Simulation summary

| compound | symmetry | case | method | remark | result |
|---|---|---|---|---|---|
| hexagonal titanium silicide Ti5Si3 | P6_3/mcm | vacancy-assisted Ni migration, on Ti's site, paired with a vacancy of Ti | RPBE on r2SCAN geometries | not checked against measurements; a lower electronic state may exist; activation energies built on it missed their lab check | diffusion barrier along [001] 2.32 eV; highest saddle-point energy for solute jumps, relative to the most stable solute–vacancy pair 1.53 eV |
| diffusion of the interstitial C along the Σ5 (210)[001] symmetric tilt grain boundary in CsCl-type NiAl | - | - | RPBE | not checked against measurements | migration energy barrier in the [001] direction 0.95 eV; migration energy barrier in the [1-20] direction 0.95 eV; lowest activation energy for migration along the boundary minus that in the bulk 0.54 eV; migration barrier in the easiest direction minus the bulk's, plus the segregation energy -1.03 eV |